DFT results

When Sr2Zn(BO3)2 [C2/m] is calculated with r2SCAN, the EFG tensor eigenvalue Vzz for Sr is 4.15 ×10²¹ V/m², the EFG asymmetry parameter η at the Sr site is 0.24, the size of the Sr NMR quadrupolar coupling CQ is 30.6 MHz, the Sr NQR frequency ν_NQR (highest line) is 5.08 MHz, the EFG tensor eigenvalue Vzz for Zn is 6.55 ×10²¹ V/m² and the EFG asymmetry parameter η at the Zn site is 0.27.